{"compound": "strontium calcium oxide (Sr3CaO4)", "space_group": "Pm-3m", "method": "HSE06", "cell volume per atom [Å³ per atom]": 16.4}
{"compound": "GaAlNP", "space_group": "P-4m2", "method": "PET-OMat-S (machine-learned potential)", "cell volume per atom [Å³ per atom]": 15.5}
{"compound": "Au2CdSiTe4", "space_group": "I-42m", "method": "PET-OMat-S (machine-learned potential)", "remark": "without LO-TO splitting", "ω_max(Γ) [cm-1]": 313}
{"compound": "TiTeSe2S2", "space_group": "P-1", "system": "biaxially strained by +1.2% in the (100) plane", "method": "HSE06+D3(BJ)", "computed Eg [eV]": 0.37}
{"compound": "Mo-Ni compound MoNi", "space_group": "P4/mmm", "method": "HSE06", "softest optical mode frequency at q = 0 (negative if unstable) [cm-1]": 182.9}
{"compound": "magnesium acetylide (MgC2)", "space_group": "P4_2/mnm", "method": "PET-OMAD-S (machine-learned potential)", "cell volume per atom [Å³ per atom]": 12.6}
{"compound": "cesium barium bromide (CsBaBr3)", "space_group": "R-3c", "method": "PET-OMAD-S (machine-learned potential)", "ΔEf [eV per atom]": -2.12}
{"compound": "potassium lanthanum bromide (K3LaBr6)", "space_group": "C2/m", "method": "HSE06", "computed Eg [eV]": 5.53}
{"compound": "Mg2Pb4TeSSe4", "space_group": "C2/m", "method": "HISS", "cell volume per atom [Å³ per atom]": 26.7}
{"compound": "Ba2NiZnAs2", "space_group": "P-6m2", "method": "PBEsol", "bulk elastic modulus [GPa]": 55}
{"compound": "magnesium iridium phosphide (Mg2Ir2P)", "space_group": "P4/mbm", "method": "LDA", "density of states within about 0.2 eV of the Fermi energy [states/eV per atom]": 0.561}
{"compound": "Al2B5N6P", "space_group": "R3m", "system": "+3% biaxial strain in (0001), no Poisson relaxation", "method": "PET-OMat-S (machine-learned potential)", "softest optical mode frequency at q = 0 (negative if unstable) [cm-1]": 114.2}
{"compound": "zinc nickel phosphide (ZnNiP)", "space_group": "P4/nmm", "method": "OFR2", "ΔEf [eV per atom]": -0.32}
{"compound": "W2Mo", "space_group": "P4/mmm", "method": "PBEsol", "phonon-limited basal-plane resistivity at 300 K [μΩ·cm]": 5.726, "e-ph resistivity at 300 K (I ∥ c) [μΩ·cm]": 5.866, "e-ph coupling constant": 0.319, "mean free path le of conduction electrons at 300 K [nm]": 14.61}
{"compound": "Mg4ZnS2Se3", "space_group": "Imm2", "system": "+1.5% biaxial strain in (001), no Poisson relaxation", "method": "r2SCAN", "softest optical mode frequency at q = 0 (negative if unstable) [cm-1]": 55.63, "orientationally averaged electronic relative permittivity εr,∞": 4.385, "direction-averaged n(0)": 2.094}
{"compound": "yttrium rhodium carbide (YRhC2)", "space_group": "Amm2", "system": "uniaxial strain ∥ [010]: -1%", "method": "r2SCAN", "softest optical mode frequency at q = 0 (negative if unstable) [cm-1]": 149.8}
{"compound": "Mg2STe", "space_group": "R3m", "system": "biaxially strained by +1.5% in the (0001) plane", "method": "PBEsol", "remark": "without LO-TO splitting", "ω_max(Γ) [cm-1]": 341}
{"compound": "zinc telluride (ZnTe)", "space_group": "R3m", "method": "r2SCAN", "static εr": 10.3, "experiment": "ZnTe (cubic, F-43m): static permittivity = 10.4 (300 K)"}
{"compound": "lutetium zinc antimonide (Lu2ZnSb)", "space_group": "Amm2", "method": "PBEsol", "softest optical mode frequency at q = 0 (negative if unstable) [cm-1]": 65.44, "e-ph coupling constant": 0.324, "mean free path le of conduction electrons at 300 K [nm]": 5.413}
{"compound": "Ca-Mg-Ag compound CaMg2Ag2", "space_group": "I4/mmm", "method": "LDA", "cell volume per atom [Å³ per atom]": 21.7}
{"compound": "Sn2TaSe4Te2", "space_group": "C2/m", "system": "+1% biaxial strain in (001), no Poisson relaxation", "method": "r2SCAN+D3(BJ)", "remark": "without LO-TO splitting", "ω_max(Γ) [cm-1]": 215}
{"compound": "Ag2ZnO2", "space_group": "Ibam", "method": "SevenNet-0 (machine-learned potential)", "softest optical mode frequency at q = 0 (negative if unstable) [cm-1]": 43.57}
{"compound": "Nb2WTiSi4", "space_group": "Pmm2", "method": "r2SCAN", "ΔEf [eV per atom]": -0.28}
{"compound": "Ti3VC2Ge2", "space_group": "P3m1", "method": "MACE-MPA-0 (machine-learned potential)", "stiffness matrix element C44 [GPa]": 112.6, "Voigt-Reuss-Hill Poisson ratio ν_VRH": 0.246, "longitudinal wave speed cL in a polycrystal [km/s]": 7.284, "polycrystalline transverse sound velocity [km/s]": 4.230, "θD from the mean sound velocity [K]": 594.3}
{"compound": "Rb2Mg2SbBi", "space_group": "P4mm", "method": "PET-OMat-S (machine-learned potential)", "ΔEf [eV per atom]": -0.51}
{"compound": "Ti-Pt-Hg compound TiPtHg", "space_group": "P4/nmm", "system": "applied [100]–[001] shear of +2.4%", "method": "MACE-MPA-0 (machine-learned potential)", "remark": "without LO-TO splitting", "ω_max(Γ) [cm-1]": 187}
{"compound": "calcium zirconium nitride (CaZrN2)", "space_group": "R-3m", "method": "PET-OMAD-S (machine-learned potential)", "remark": "without LO-TO splitting", "ω_max(Γ) [cm-1]": 609}
{"compound": "Sr-La-Cu compound Sr2LaCu", "space_group": "P4mm", "method": "PBEsol", "remark": "doubtful", "average band velocity magnitude at EF [10⁵ m/s]": 2.100}
{"compound": "indium gallium aluminum phosphide (InGa2Al3P6)", "space_group": "P3m1", "method": "r2SCAN", "remark": "without LO-TO splitting", "ω_max(Γ) [cm-1]": 468}
{"compound": "strontium copper hydride (SrCuH3)", "space_group": "Cmc2_1", "method": "PET-OMAD-S (machine-learned potential)", "softest optical mode frequency at q = 0 (negative if unstable) [cm-1]": 101.5}
{"compound": "magnesium silver indium selenide (Mg2AgInSe4)", "space_group": "I-42m", "system": "biaxially strained by -1.5% in the (100) plane", "method": "DD-r2SCANH", "computed minimum vertical band gap [eV]": 2.674}
{"compound": "Ti-Ir-Hg-Al compound TiIrHgAl", "space_group": "F-43m", "method": "PET-OMat-S (machine-learned potential)", "ΔEf [eV per atom]": -0.33}